[ωB97M-V/SMD//B3LYP-D4] transition state in the aqueous cleavage of the Si-O bond of Si(CH3)3-OSi(OH)3 (a cluster model of a silylated oxide or low-k film) by H2PO4⁻, 3 further explicit waters, etchant at 1 mol/L, direct path with no adduct; at this point: Si-O forms and Si-O breaks: Si-O Wiberg bond order (bond to the leaving group) = 0.14, intrinsic atomic orbital (IAO) charge on the Si center = 1.52 e, charge of the departing O atom in the intrinsic atomic orbital basis = -1.08 e, Si-O Wiberg bond order (forming bond) = 0.53